O on N's site with added H near the interface of Al2O3 on GaN(0001) (6.2 Å deep in GaN, interface 2, N-face (000-1) GaN/Al<sub>2</sub>O<sub>3</sub>) was studied in HSE06 hybrid DFT (remark: one site in one model; shallow levels aren't counted; the passivant doesn't stay bonded at the defect), where its stable charge with the Fermi level at the VBM of GaN equals 2 e and its stable charge with the Fermi level at the CBM of GaN equals 0.00 e.

An O atom (bonded to 3 In and 1 Ga; 3.48 Å from the defect) at interstitial H (charge -1; as a hydroxyl; nearest metals Ga at 2.4 Å, Zn at 2.5 Å, In at 2.6 Å, In at 2.8 Å and In at 2.9 Å) in amorphous In-Ga-Zn-O (In:Ga:Zn = 3:1:1) was studied in r2SCAN meta-GGA (remark: not checked against measurements; a learned potential made the glass; it may ionize in a larger cell; metals trap two of the electrons, and in HSE06 such forms are almost never as stable as charge +1; includes a lasting rearrangement of the glass; without the cell's charged background, about 0.2 eV higher per unit of positive charge; with the core hole its sign may differ), where its initial-state O 1s binding-energy shift (relative to its element's mean in the defect-free film) equals 0.22 eV and its initial-state O 1s binding-energy shift (relative to the same atom without the defect) equals 0.03 eV.

Within a mean-field microkinetic model on rev-vdW-DF2 (worse than guessing on published processes), thermal ALD of Ir on Ir(100) using CpIr(COD) and O<sub>2</sub> (doses: 10 Pa for 2 s then 100 Pa for 10 s, with 5 s purges, cod: 1,5-cyclooctadiene) (remark: this model missed its lab check; the model has no sink for the precursor's carbon, so any that stays limits growth; no sign that the precursor is stable; rests on which adsorbates are assumed to crowd each other; the precursor may go on decomposing, so the real window may end far lower; the film may be impure; near this end, the outcome rests on a by-product's vapour pressure, which is very unsure) is found to have a highest temperature of the ALD window (scanned from 50 to 400 °C) of 350 °C.

An ordered alloy with Mg on 1 of 16 Ge sites in Ge (germanium) (Fd-3m) (Ge<sub>15</sub>Mg (F-43m), uncharged cell, stretched in the [111] direction with all other strains free to relax) was studied in DFT (PBEsol), where its true tensile stress (at 1% tensile strain) equals 0.74 GPa, its true tensile stress (at 2.5% tensile strain) equals 1.90 GPa, its true tensile stress (at 5% tensile strain) equals 3.76 GPa, its true tensile stress (at 7.5% tensile strain) equals 5.68 GPa, its true tensile stress (at 10% tensile strain) equals 7.64 GPa and its true tensile stress (at 12.5% tensile strain) equals 9.09 GPa.

As substituting for Si at the Σ3 (112)[1-10] symmetric tilt grain boundary in diamond-cubic Si (q = +1, 1 solute atom per 1.45 nm²) was studied in DFT (PBEsol) (remark: not checked against measurements; no finite-size charge correction), where its segregation energy from a substitutional site in bulk Si (negative if bound) (most stable site) equals -0.16 eV.

Within HSE06 ΔSCF on r²SCAN geometries, an In atom (with a share of the trapped electrons; neighbours O at 2.17, 2.20 and 2.42 Å; nearest metal Ga at 3.08 Å; 2.93 Å from the defect) at interstitial H (charge -1; as a hydroxyl; nearest metals In at 2.6 Å, In at 2.6 Å, Zn at 2.8 Å, In at 2.9 Å and Zn at 3.1 Å) in amorphous In-Ga-Zn-O (In:Ga:Zn = 2:1:2) (remark: not checked against measurements; a learned potential made the glass; it may ionize in a larger cell; metals trap two of the electrons, and in HSE06 such forms are almost never as stable as charge +1; without the cell's charged background, about 0.2 eV higher per unit of positive charge) is found to have a core-level In 3d binding-energy shift (relative to its element's mean in the defect-free film) of -0.81 eV.

Within PBEsol on r²SCAN geometries, an iridium atom occupying a tantalum lattice site (Ir<sub>Ta</sub>) in Ta<sub>2</sub>N (ditantalum nitride) (P-31m) (chemical-potential range limited by precipitation of the pure elements or by vacancies forming spontaneously, without other compounds as competing phases) (remark: not checked against measurements) is found to have a solution energy (Ta-rich, Ir from bulk Ir) of 2.77 eV and a solution energy (N-rich, Ir from bulk Ir) of 1.19 eV.

gaseous AlH(PH3) (name: hydrido(phosphine)aluminium) was studied in G0W0@ωB97X-D3(BJ)//ωB97X-D3(BJ), where its binding energy of occupied level 1 (counted from the highest, with levels of like energy grouped) equals 7.5 eV.

Within HSE06 on r²SCAN geometries, interstitial Cu at the Ga core of the Lomer edge dislocation in GaAs (gallium(III) arsenide) (F-43m) (Burgers vector 1/2⟨110⟩, line along ⟨110⟩, glide plane (001), core structure: 5/7 ring, one defect per 16.0 Å of line) (remark: the same calculation in r2SCAN missed its lab check in Si; includes the potential of a charged line, which depends on the cell; the crystal between the cell's cores is strongly sheared) is found to have a binding energy to the dislocation (positive if they attract, charge +1) of 0.81 eV.

the reaction Al(CH3)3* → Al(CH3)2* + CH3* on Al-terminated RuAl(100) precovered with 2.5 Me-amd per nm² (1.61 nm² cell, Me-amd: N,N'-dimethylacetamidinate) was studied in RPBE//rev-vdW-DF2 (remark: the layer rearranges into a higher form than its reference, and a lower one may exist; the reactant is unbound in this method, so this means little), where its activation barrier from the adsorbed reactant equals 0.89 eV.

gaseous ZrH3 (name: zirconium trihydride) was studied in ωB97M-V//ωB97X-D3(BJ) (remark: a ground state's spin is unsure), where its adiabatic electron affinity equals 0.72 eV.

Within G0W0@ωB97X-D3(BJ)//ωB97X-D3(BJ), gaseous NbCl5(AsH3) (name: (arsine)pentachloroniobium) (remark: not checked against measurements) is found to have a binding energy of occupied level 13 (counted from the highest, with levels of like energy grouped) of 25.2 eV.